DFT (LDA) run on ScZr3Sn2 [P-4m2, tetragonal] finished: mean density of states in a window of roughly ±0.4 eV centred on E_F = 0.914 states/eV per atom
DFT-PBEsol run on Pd2Ni [C2/m, monoclinic] finished: unit-cell edge length a = 10.20 Å, b lattice parameter = 2.710 Å, length of lattice vector c = 6.052 Å
SCAN+rVV10 run on Ba3MnSb2O9 [P-3m1, trigonal], Bi_Sb center, site fraction 1/4 finished: mean density of states in a window of roughly ±0.4 eV centred on E_F = 0.064 states/eV per atom, electron spin polarization in an energy window around E_F = 78.07 %, net spin magnetization integrated over the cell = 7.929 μ_B, maximum atom-resolved spin moment = 4.350 μ_B
rMS-RPBEl run on BaAg2SiSe2Te2 [Fmm2], (110) surface, 3.6 Å film finished: CBM depth below vacuum = 3.1 eV
DFT (LDA) run on Y2Sc2In2O [I4/mmm], W substituting for Sc, 25% W (remark: doubtful: the average over energy may be far from the value at the Fermi level itself, and can even change the other way) finished: mean density of states in a window of roughly ±0.4 eV centred on E_F = 0.654 states/eV per atom
hybrid DFT (HSE06) run on ZrIr3B4 [P63/m, hexagonal], C_B center (6-fold site), site fraction 1/16 finished: mean density of states in a window of roughly ±0.4 eV centred on E_F = 0.194 states/eV per atom
vdW-DF2 run on MgHf5N6(010) surface [C2/m, monoclinic], 14.2 Å thin film finished: mean density of states in a window of roughly ±0.2 eV centred on E_F = 0.389 states/eV per atom
rev-vdW-DF2 run on L12 PdCu3, Li_Cu center, dopant: Li, 16.7% finished: mean density of states in a window of roughly ±0.4 eV centred on E_F = 0.311 states/eV per atom
WC run on Sr2NiCu [R3m, rhombohedral] finished: mean density of states in a window of roughly ±0.2 eV centred on E_F = 0.721 states/eV per atom, mean carrier speed at the Fermi energy = 3.990 10⁵ m/s
HSEsol run on KSmF4 [Pnma], (001) surface, 7.7 Å film finished: calculated bandgap energy = 5.4 eV
r2SCAN+SOC run on Ir5Ge7 [I4mm, tetragonal], neutral V_Ge center (site 2 of 3), 36-atom supercell finished: mean density of states in a window of roughly ±0.4 eV centred on E_F = 0.393 states/eV per atom
TM run on Hf6FeGe2 [P31m, trigonal] finished: mean density of states in a window of roughly ±0.4 eV centred on E_F = 0.967 states/eV per atom
DFT (r2SCAN) run on Sr2InRh3Sn4 [P-4m2, tetragonal], neutral In_Sn center (site 2 of 3), 30-atom supercell finished: mean outward displacement of first-shell atoms from the defect site = 0.031 Å, displacement d_max of the most displaced host atom = 0.032 Å
r2SCAN+D3(BJ)+SOC run on Ba4GeTeI2 [P2/m, monoclinic], Si_Ge center, site fraction 1/4 (remark: doubtful: it includes the strain energy of another functional's geometry) finished: substitution energy E_sub = 0.6 eV
DFT (r2SCAN) run on Zn2Sn2SiGeO10 [C2, monoclinic] (remark: doubtful) finished: orientationally averaged effective hole mass (harmonic average) = 1.458 m_0
DFT (r2SCAN) run on Ba3Fe3Si2TaO14 [P321, trigonal], neutral Fe_i center, 46-atom cell, chemical potentials of the pure elements (remark: not the ground state; doubtful) finished: ΔE_f = 1.3 eV
EAM (force field) run on FePt3Ni4 [Immm, orthorhombic] finished: wavenumber of the lowest-lying optical phonon at the Brillouin zone centre (negative if imaginary) = 87.66 cm-1
optB88-vdW run on Sr2Rh4PdSb3 [P-4m2, tetragonal], neutral V_Sb center (4-fold site), 30-atom cell, chemical potentials of the pure elements (remark: doubtful: it includes the strain energy of another functional's geometry) finished: ΔE_f = 2.0 eV
DFT-PBEsol run on Rb2PuCl6 [P-3m1, trigonal] finished: unit-cell edge length a = 7.233 Å, length of lattice vector c = 5.883 Å
DFT (r2SCAN) run on TiVGe(001) surface [I4/mmm, tetragonal], 6.9 Å thin film finished: γ_surf = 1.7 J/m²
DFT (LDA) run on KAsF6(010) surface [C2/m, monoclinic], 11.5 Å thin film finished: calculated smallest valence-to-conduction band gap at the same k-point = 5.494 eV
DFT (r2SCAN) run on Mg6IrPd2 [P-3m1] finished: average volume per atom = 17 Å³/atom
DFT (LDA) run on HfNbTe4 [P-3m1, trigonal], neutral Hf_Nb center, 24-atom supercell finished: mean density of states in a window of roughly ±0.4 eV centred on E_F = 0.477 states/eV per atom
hybrid DFT (HSE06) run on AuBi [Fm-3m], (110) surface, 18.6 Å film (remark: doubtful) finished: work function Φ = 4.5 eV
DFT (r2SCAN) run on Rh2In2Sn, (10-10) film, about 8 Å thick (on the ordered crystal's own axes) finished: calculated bandgap energy = 0.0 eV
DFT-PBEsol run on Fe5Ga [C2/m, monoclinic] finished: bulk modulus B = 194 GPa
SOGGA run on TiRh4Al3 [P4/mmm], neutral Al vacancy (site 2 of 3), 32-atom cell finished: mean density of states in a window of roughly ±0.4 eV centred on E_F = 0.387 states/eV per atom
DFT-PBEsol run on CaMnF6 [R-3], Cu substituting for Ca, 1 in 4 (remark: doubtful) finished: substitution energy E_sub = 8.2 eV
DFT-PBEsol run on KHfO3(110) surface [C2/c, monoclinic], 7.7 Å thin film finished: γ_surf = 0.3 J/m²
DFT-PBEsol run on MoAl4 [Cm, monoclinic] finished: ΔE_f = -0.2 eV/atom
DFT-PBEsol run on PtSeTe(010) surface [C2/m, monoclinic], 4.0 Å thin film finished: mean density of states in a window of roughly ±0.2 eV centred on E_F = 0.446 states/eV per atom
PBEsol+DMFT run on Sr2Ni2As2N(010) surface [C2/m, monoclinic], 4.0 Å thin film finished: calculated bandgap energy = 0.0 eV